Simulation summary

Q: What does HSE give for the Be(Ga)–Mg(Ga) pair in wurtzite gallium(III) nitride (charge -1, spin 1/2, about C1 symmetry, nucleus: N with 1 Be at 1.83 Å, 2 Ga at 1.96 to 1.97 Å and 1 Mg at 2.21 Å, with the most spin)?
A: The isotropic ¹⁴N hyperfine coupling a is 22.2 MHz, the axial ¹⁴N hyperfine coupling b (A∥ = a + 2b) is 32.3 MHz, the quadrupole coupling eQVzz/h of ¹⁴N is 4.38 MHz, the field-gradient asymmetry η is 0.27, the net spin on the atom (in its Voronoi cell) is 0.693 electrons and the net s spin on the atom (in its PAW sphere) is 0.017 electrons.

Q: What does r2SCAN on HSE06 geometries give for the Ca(Al)–Li(Al) pair in wurtzite aluminum nitride (charge -2, spin 1/2, about Cs symmetry, nucleus: N with 2 Al at 1.83 Å, 1 Li at 2.07 Å and 1 Ca at 2.16 Å, with the most spin) (remark: in a test radical the isotropic part was over 25% off the all-electron value)?
A: The isotropic ¹⁴N hyperfine coupling a is 44.4 MHz and the axial ¹⁴N hyperfine coupling b (A∥ = a + 2b) is 35.1 MHz.

Task: estimate the PBEsol on HSE06 geometries result for Mn on B's site in BN (space group F-43m) (charge -1, spin 5/2, about Td symmetry, nucleus: N with 4 B at 1.54 to 1.57 Å, 3.99 Å from the atom with the most spin, mean of 12 alike).
Answer: isotropic ¹⁴N hyperfine coupling a 1.28 MHz, axial ¹⁴N hyperfine coupling b (A∥ = a + 2b) 0.18 MHz, quadrupole coupling eQVzz/h of ¹⁴N -0.49 MHz and net spin on the atom (in its Voronoi cell) 0.010 electrons